First-principles data

[LDA] tetragonal CdHg2Zn2Se5 (I-4m2, No. 119), (100) surface plane, t_film = 8.3 Å: conduction band minimum below the vacuum level = 4.6 eV
[PBEsol] Ca2CoCuN2 (Pmmm), neutral Co vacancy, 24-atom cell (remark: doubtful: the moment doesn't fit the electron count, so bands are partly filled on this k-mesh): DOS near E_F (about ±0.4 eV) = 0.432 states/eV per atom, spin polarisation of the electronic states near the Fermi level = 24.67 %, net spin magnetisation per cell = 1.107 μ_B, largest atomic spin magnetic moment = 0.796 μ_B
[rMGGAC] monoclinic SrAu2Sn2 (P21/m, No. 11): calculated bandgap energy = 0.0 eV
[PET-OMat-S (machine-learned potential)] Rb2Na3Br5 (C2/m): polycrystalline shear modulus in the Voigt-Reuss-Hill approximation = 7.53 GPa, VRH-averaged elastic modulus E = 19.25 GPa, Poisson's ratio from the Hill-averaged bulk and shear moduli = 0.278, v_L (polycrystal) = 2.807 km/s, S-wave velocity of the polycrystalline material = 1.556 km/s, θ_D from elastic constants = 159.1 K
[PBEsol] tetragonal Mg2Pt6B (P4/mmm, No. 123), neutral missing platinum atom (14-fold site), supercell size: 36 atoms: DOS near E_F (about ±0.4 eV) = 0.514 states/eV per atom
[PBEsol] orthorhombic InGaAl3P5 (Imm2, No. 44), (100) surface plane, t_film = 5.9 Å: conduction band minimum below the vacuum level = 5.1 eV
[MACE-MPA-0 (machine-learned potential)] PtNi2CuAl4 (P4mm): K_0 = 168 GPa
[r2SCAN] orthorhombic SrZn2O3 (Immm, No. 71), mercury-on-zinc substitution, site fraction 1/18: substitution energy E_sub = 3.4 eV